Calculated properties

r2SCAN run on Mg2Ni3GaO8 (Imm2) finished: maximum local moment m_max = 1.75 Bohr magnetons, magnetic polarization J = 0.09 T, abs((N_↑ − N_↓)/(N_↑ + N_↓)) at EF = 100 %, energy gain of the FM state over the most stable alternative spin configuration = -71 meV per magnetic atom
r²SCAN+U run on AgCoF4 (Cmcm) finished: maximum local moment m_max = 3.02 Bohr magnetons, magnetic polarization J = 0.00 T, energy gain of the FM state over the most stable alternative spin configuration = -122 meV per magnetic atom
r2SCAN run on Cs3CrMn2As3 (Cmme) finished: maximum local moment m_max = 4.07 Bohr magnetons, magnetic polarization J = 0.00 T, abs((N_↑ − N_↓)/(N_↑ + N_↓)) at EF = 0.0 %, energy gain of the FM state over the most stable alternative spin configuration = -215.9 meV per magnetic atom
r²SCAN+U run on LiFeSiO4 (Pna21) finished: maximum local moment m_max = 3.84 Bohr magnetons, magnetic polarization J = 0.00 T, energy gain of the FM state over the most stable alternative spin configuration = -7 meV per magnetic atom
r2SCAN run on Ni2ScO4 (I4_1/a) finished: maximum local moment m_max = 0.42 Bohr magnetons, magnetic polarization J = 0.00 T, energy gain of the FM state over the most stable alternative spin configuration = -5 meV per magnetic atom
r²SCAN+U run on Li3Ni4O8 (P-1) (remark: the magnetic order is undecided) finished: maximum local moment m_max = 0.98 Bohr magnetons, magnetic polarization J = 0.09 T, energy gain of the FM state over the most stable alternative spin configuration = -3 meV per magnetic atom
PBE run on Y2C electride (R-3m) finished: maximum local moment m_max = 0.04 Bohr magnetons, magnetic polarization J = 0.07 T, abs((N_↑ − N_↓)/(N_↑ + N_↓)) at EF = 12 %, energy gain of the FM state over the most stable alternative spin configuration = 8 meV per magnetic atom
r²SCAN+rVV10 run on Rb2Cr3Te4 (Ibam) finished: maximum local moment m_max = 3.72 Bohr magnetons, magnetic polarization J = 0.48 T, abs((N_↑ − N_↓)/(N_↑ + N_↓)) at EF = 100 %, energy gain of the FM state over the most stable alternative spin configuration = 27 meV per magnetic atom
r²SCAN+U run on Mn4AsCl5 (Cmmm) finished: maximum local moment m_max = 4.49 Bohr magnetons, magnetic polarization J = 0.00 T, energy gain of the FM state over the most stable alternative spin configuration = -34 meV per magnetic atom
r2SCAN run on Ti3NTe (Cmcm) finished: maximum local moment m_max = 0.08 Bohr magnetons, magnetic polarization J = 0.05 T, abs((N_↑ − N_↓)/(N_↑ + N_↓)) at EF = 15 %, energy gain of the FM state over the most stable alternative spin configuration = 0.0 meV per magnetic atom
r2SCAN run on GdAu2 (Fddd) finished: maximum local moment m_max = 7.12 Bohr magnetons, magnetic polarization J = 1.31 T, abs((N_↑ − N_↓)/(N_↑ + N_↓)) at EF = 14 %, energy gain of the FM state over the most stable alternative spin configuration = 11 meV per magnetic atom
PBE run on EuRh2Be2 (I4/mmm) finished: maximum local moment m_max = 6.59 Bohr magnetons, magnetic polarization J = 0.97 T, abs((N_↑ − N_↓)/(N_↑ + N_↓)) at EF = 77 %, energy gain of the FM state over the most stable alternative spin configuration = 1 meV per magnetic atom
r2SCAN run on MgVGe (I4/mmm) finished: maximum local moment m_max = 1.14 Bohr magnetons, magnetic polarization J = 0.00 T, abs((N_↑ − N_↓)/(N_↑ + N_↓)) at EF = 0.0 %, energy gain of the FM state over the most stable alternative spin configuration = -44.3 meV per magnetic atom
r2SCAN run on CuFeF6 (P4_2nm) finished: maximum local moment m_max = 3.84 Bohr magnetons, magnetic polarization J = 0.37 T, energy gain of the FM state over the most stable alternative spin configuration = 8 meV per magnetic atom
r²SCAN+U+rVV10 run on Tl2NiCoCl6 (Pmc21) finished: maximum local moment m_max = 2.65 Bohr magnetons, magnetic polarization J = 0.00 T, energy gain of the FM state over the most stable alternative spin configuration = -8 meV per magnetic atom
r2SCAN run on CuMnO(SO4) (C2/c) finished: maximum local moment m_max = 4.08 Bohr magnetons, magnetic polarization J = 0.51 T, abs((N_↑ − N_↓)/(N_↑ + N_↓)) at EF = 100 %, energy gain of the FM state over the most stable alternative spin configuration = 21 meV per magnetic atom